1. La,Gd-codoped polar orthorhombic (Pca2_1) Hf0.5Zr0.5O2 with La on 3.12% and Gd on 3.12% of the cation sites and compensating vacancies on 1.56% of the O sites, zero stress, one Hf15Zr15LaGdO63 SQS supercell, coherent switching, oxygen moving across the cation planes, Pbcm pathway: DFT (r2SCAN) (remark: not checked against measurements) switching barrier 149.7 meV per formula unit, energy of the reversed state relative to the start, with the dopants left in place -3.5 meV per formula unit, spontaneous polarization (half the charge switched along c) 67.0 μC/cm²
2. gaseous CoEt(CO)4, name: tetracarbonyl(ethyl)cobalt: B2GP-PLYP-D3(BJ)//ωB97X-D3(BJ) (remark: not checked against measurements; the double hybrid and the other functionals disagree; spin-contaminated) vertical ionization energy 9.65 eV, adiabatic ionization energy 9.14 eV, adiabatic electron affinity (the anion is rearranged) -0.50 eV
3. beta-Ga2O3 [C2/m], Li on Ga's site next to N on O's site, charge 0, spin 1/2, on the O site with 3 Ga at a mean 1.91 Å and the Ga site with 6 O at a mean 2.00 Å, about C1 symmetry, nucleus: Ga with 4 O at 1.80 to 1.96 Å, 2.78 Å from the atom with the most spin: hybrid DFT (HSE06) (remark: the isotropic part lacks core polarization) isotropic ⁶⁹Ga hyperfine coupling a -11.3 MHz, axial ⁶⁹Ga hyperfine coupling b (A∥ = a + 2b) 1.03 MHz
4. gaseous Co(NH2NH)(EtCp): PBE0-D3(BJ)//ωB97X-D3(BJ) energy of the quartet relative to the doublet 17.4 kJ/mol
5. the gas-phase dissociative ionization e⁻ + Te(OH)(OtBu) → Te(OtBu)⁺ + OH + 2 e⁻: r2SCAN-D4//ωB97X-D3(BJ) (remark: not checked against measurements) thermochemical threshold energy at 0 K 10.57 eV
6. intermediate in the aqueous cleavage of the Si-N bond of Si(OH)3-NHSi(NH2)3 (a cluster model of silicon nitride) by HF, 3 further explicit waters, etchant at 1 mol/L, associative path; at this point: adduct: ωB97M-V/SMD//B3LYP-D4 Si-N Wiberg bond order (bond to the leaving group) 0.40, intrinsic atomic orbital charge on the central Si 1.90 e, intrinsic atomic orbital charge on the leaving N -0.95 e, Si-F Wiberg bond order (new bond) 0.51
7. Si on Ga's site near the interface of amorphous HfO2 on amorphous InGa3Zn2O8, 0.6 Å into the amorphous InGa3Zn2O8 from interface 2, at a site bonded to 4 O: hybrid DFT (HSE06) (remark: one site in one model) net spin moment (charge state +1) 0.00 μB, length of the Si atom's shortest bond, to O (charge state +1) 1.609 Å, intrinsic atomic orbital (IAO) charge of the Si atom (charge state +1) 1.72 e
8. amorphous In-Ga-Zn oxide (In:Ga:Zn = 2:1:1), In atom (neighbours O at 2.14, 2.15, 2.26 and 2.32 Å; H at 1.73 Å; nearest metal Zn at 3.08 Å; 1.73 Å from the defect) at an O vacancy with one H 2.9 Å away (charge -1; as H on metal; the missing O was bonded to 2 In, 1 Ga and 1 Zn; the metals nearest to the vacant site are Ga at 1.6 Å, In at 1.9 Å, Zn at 2.3 Å, In at 2.3 Å and Zn at 3.0 Å): HSE06 ΔSCF on r2SCAN geometries (remark: not checked against measurements; a learned potential made the glass; it may ionize in a larger cell; metals trap two of the electrons, and in HSE06 such forms are almost never as stable as charge +1; without the cell's charged background, about 0.2 eV higher per unit of positive charge) core-level In 3d binding-energy shift (relative to its element's mean in the defect-free film) -0.22 eV
9. zincblende gallium(III) antimonide [F-43m], potassium incorporated on the gallium sublattice: r2SCAN+rVV10 with HSE06 band edges (remark: an unsure finite-size correction; spin-orbit coupling matters here, and is left out; a charge may not be stable; not converged with the cell's size) transition level above valence band (0/-1) 0.39 eV, transition level below conduction band (0/-1) 0.49 eV
10. m-Hf0.5Zr0.5O2 (101) slab in vacuum (P21/c, 8 cation layers), 2 H2O adsorbed on each side of the slab per 41 Å² cell, alternating Hf and Zr cation planes: r2SCAN+rVV10 (remark: this method missed its lab check) surface energy (mean of both faces, relative to the crystal and free H2O at 0 K) 0.46 J/m², energy change from the bare film (per H2O taken up, negative if favorable) -1.992 eV
11. gas-phase formation of Si(CH2CH3)(OCH3)3 and Zn(C2H5)(CH3O) from Si(OCH3)4 and Zn(C2H5)2 via ligand exchange: ωB97M-V//ωB97X-D3(BJ) (remark: not checked against measurements) reaction enthalpy at 298 K 47.9 kJ/mol, Gibbs energy of reaction at 100 °C and 1 bar 39.8 kJ/mol, Gibbs energy of reaction at 200 °C and 1 bar 37.7 kJ/mol, Gibbs energy of reaction at 300 °C and 1 bar 35.6 kJ/mol, Gibbs energy of reaction at 400 °C and 1 bar 33.6 kJ/mol
12. GaN(10-10) whose top Ga and N atoms carry one OH and one H respectively, after F has displaced 2.0 OH per nm², reaction OH(surface) + HF(g) → F(surface) + H2O(g), lateral cell area of 0.99 nm²: rev-vdW-DF2//r2SCAN+rVV10 (remark: not checked against measurements) mean reaction energy (from zero up to this coverage) -0.23 eV, mean reaction energy (from 1.0 per nm² up to this coverage) -0.24 eV